DFT results

When Au6SbAsO8 (space group P23) is calculated with r2SCAN meta-GGA, the crystallographic density Dx is 10.64 g/cm³, the mean nearest-neighbor separation is 2.039 Å, the cell parameter a is 6.171 Å and the average distance from the Au site to its 4 nearest neighbors is 2.327 Å. We ran r2SCAN meta-GGA on LaRu3Pb2 (space group P6/mmm) and found that its density of states N(E) averaged over approximately EF ± 0.2 eV is 0.891 states/eV per atom, its spin polarization near EF is -48.99 % and its maximum spin magnetic moment on a single atom is 0.781 μ_B. We ran GGA-PBEsol on HfGeSi2O8 (space group I-4m2) ((110) plane strained biaxially by +1%) and found that its electron effective mass m* is 0.36 mₑ. When In6PAs5 (space group Cm) is calculated with HSE06 hybrid DFT, the theoretical band gap is 0.51 eV.